| formula | space group | system | functional | remark | result | experimental value |
|---|---|---|---|---|---|---|
| ordered In0.5Ga0.5S | P6_3mc, No. 186 | - | rev-vdW-DF2 | - | hole conductivity effective mass (directional harmonic mean) 0.289 m₀ | - |
| Ti4SnN2O | Amm2 | - | OFR2 | - | mean density of states in a window of roughly ±0.4 eV centred on E_F 0.529 states/eV per atom | - |
| ZrMoO5 | C2/c | - | DFT-r2SCAN | - | atomic volume 16.5 Å^3/atom | - |
| La1 P2 Y1 | P4/mmm, No. 123 | neutral phosphorus vacancy (V_P) (next to 4 La and 2 Y), 32 atoms per supercell | DFT-PBEsol | - | mean density of states in a window of roughly ±0.4 eV centred on E_F 0.271 states/eV per atom | - |
| Rb2TeCl2Br4 | I4/m | (101) surface, 6.1 Å film | SCAN+rVV10 | doubtful: it includes the strain energy of another functional's geometry | surface formation energy 0.12 J/m^2 | - |
| Hf2 N2 Ti1 | C2/m, No. 12 | - | SevenNet-0 (machine-learned potential) | - | atomic volume 13.2 Å^3/atom | - |
| Ir1 P4 Rh1 | Pc, No. 7 | - | evGW0@r2SCAN | - | median of the energy distribution of optical transitions 4.618 eV | - |
| Ba2 Cu1 Ir1 O6 | Fm-3m, No. 225 | cobalt on the copper site (Co_Cu), 1 of 4 replaced | DFT-PBEsol | doubtful | mean density of states in a window of roughly ±0.4 eV centred on E_F 0.656 states/eV per atom; spin polarisation in the vicinity of the Fermi level -9.16 %; M_tot per cell 9.287 μ_B; largest single-site spin moment (m_max) 2.694 μ_B | - |
| Nb3 Ta2 Zr1 | P4/mmm, No. 123 | - | optB88-vdW | - | mean density of states in a window of roughly ±0.4 eV centred on E_F 1.453 states/eV per atom | - |
| Al2 Co2 Ir1 Pt1 Ti2 | P-4m2, No. 115 | iron on the cobalt site (Fe_Co) (site 2 of 2), x_Fe = 12.5% | DFT-PBEsol | - | mean density of states in a window of roughly ±0.4 eV centred on E_F 0.588 states/eV per atom; spin polarisation in the vicinity of the Fermi level 19.07 %; M_tot per cell 8.553 μ_B; largest single-site spin moment (m_max) 1.254 μ_B | - |
| vanadium aluminium carbide MAX phase | - | sulfur on the carbon site (S_C), 1 of 8 replaced | DFT-HSE06 | - | mean density of states in a window of roughly ±0.4 eV centred on E_F 0.421 states/eV per atom | - |
| Sr2CaYMg8Pt4 | Cm | - | DFT-HSE06 | - | E_form -0.68 eV atom⁻¹ | - |
| Al2 In2 N3 P1 | Pm, No. 6 | neutral indium-on-phosphorus antisite defect (In_P) (next to 2 Al and 2 In), 32-site supercell, all Δμ = 0 relative to the elemental phases | r2SCAN+D3(BJ)-ATM | - | energy of formation 2.68 eV | - |
| cubic titanium trialuminide | - | lead on the titanium site (Pb_Ti), x_Pb = 6.25% | DFT-HSE06 | - | mean density of states in a window of roughly ±0.4 eV centred on E_F 0.435 states/eV per atom | - |
| Ag2Cu3 | P4/nmm | (100) surface, 11.5 Å film | DFT-PBEsol | doubtful | mean density of states in a window of roughly ±0.2 eV centred on E_F 0.277 states/eV per atom | - |
| Ag1 Mg2 Y1 | Cmcm, No. 63 | neutral yttrium-on-magnesium antisite defect (Y_Mg), 32 atoms per supercell | DFT-r2SCAN | - | average nearest-neighbor outward relaxation at the defect site 0.063 Å; max. displacement of host atoms 0.086 Å | - |
| Al2 Ir1(10-10) slab | P-62m, No. 189 | film thickness 6.1 Å | DFT-PBEsol | - | calculated band gap 0.00 eV | - |
| CdTe (cadmium(II) telluride) | P4_2/mnm, No. 136 | - | MS-PBEl | - | E_form -0.42 eV atom⁻¹ | CdTe (zincblende, F-43m): formation enthalpy -22.1 kcal/mol |
| ordered Mg0.8Zn0.2Cu(110) slab | P4/mmm, No. 123 | film thickness 4.4 Å | DFT-PBEsol | - | work function 3.59 eV | - |
| ordered Cs0.75K0.25VN2 | P-4m2, No. 115 | - | MACE-MPA-0 (machine-learned potential) | - | atomic volume 18.3 Å^3/atom | - |
| C8 Nb1 Ta4 V3 | Pmm2, No. 25 | neutral tantalum vacancy (Vac_Ta) (site 1 of 3), 32-site supercell, all Δμ = 0 relative to the elemental phases | DFT-HSE06 | doubtful: it includes the strain energy of another functional's geometry | energy of formation 4.77 eV | - |
| Ca3 Ge2 La1(110) slab | Pmc2_1, No. 26 | film thickness 12.7 Å | r2SCAN+D3(BJ)-ATM | doubtful: it includes the strain energy of another functional's geometry | surface formation energy 1.01 J/m^2 | - |
| YFe4Sn6 | I-42m | (001) surface, 4.7 Å film | DFT-PBEsol | - | surface formation energy 1.26 J/m^2 | - |
| S8 Sn2 Ta1 Ti1 | P2/m, No. 10 | atomically thin sheet, N = 2 layers | rVV10 | doubtful: the cells may differ in a second way, such as a distortion that only some of them made, so their differences needn't come from the stated change | work function 5.99 eV | - |
| Hg1 Rb6 S4 | P6_3mc, No. 186 | aluminum on the mercury site (Al_Hg), 1 of 4 replaced | DFT-HSE06 | - | calculated largest E_g near the Fermi energy 2.040 eV; M_tot per cell 1 μ_B; largest single-site spin moment (m_max) 0.017 μ_B | - |
| Al3 In3 P1 Sb5 | P3m1, No. 156 | neutral antimony-on-indium antisite defect (Sb_In) (next to 4 Sb), 36 atoms per supercell | DFT-r2SCAN | doubtful | M_tot per cell 0.126 μ_B; largest single-site spin moment (m_max) 0.028 μ_B | - |
| 2H-tantalum(IV) sulfide | P6_3/mmc, No. 194 | iodine on the sulfur site (I_S), 1 of 16 replaced | HSE06+D3(BJ) | doubtful: it includes the strain energy of another functional's geometry | substitution energy 0.10 eV | - |
| tetragonal PbTiO3 | P4mm | - | DFT-r2SCAN | doubtful: it relaxed to a cell whose proportions differ from the given one's by over 8% | strong-absorption edge at α = 10 × 10⁴ cm⁻¹ 3.561 eV; reflectivity at 589 nm 20.45 %; n(589 nm) 2.651; k (589 nm) 0.000; n(193 nm) 2.527; k (193 nm) 1.631 | refractive index 2.75 (tetragonal, at 589 nm) |
| K1 O2 Y1 | P6_3/mmc, No. 194 | - | r2SCAN+D3(BJ) | - | calculated band gap 4.70 eV | - |
| As1 Cs1 Cu1 | C2/m, No. 12 | - | DFT-r2SCAN | - | atomic volume 31.4 Å^3/atom | - |
| KCr4O8 | I4/m | Fe substituting for Cr, 25% Fe | DFT-r2SCAN | - | mean density of states in a window of roughly ±0.4 eV centred on E_F 0.245 states/eV per atom; spin polarisation in the vicinity of the Fermi level 66.76 % | - |
| ordered Si0.5Ge0.4Sn0.1 | Cm, No. 8 | - | DFT-r2SCAN | - | calculated largest E_g near the Fermi energy 0.471 eV; calculated E_gap (HOMO-LUMO) 0.471 eV | - |